Within r2SCAN meta-GGA, an O atom (bonded to 1 In and 2 Ga at 1.92 to 2.17 Å) in InGaZnO4 quenched into the amorphous state at 270 K ps⁻¹ (sample 8, generated by quenching, no defect introduced) (remark: such values missed their lab check; a learned potential made the glass) is found to have an oxygen-17 quadrupolar coupling C_Q of 3.01 MHz and a quadrupole asymmetry parameter η of 0.62.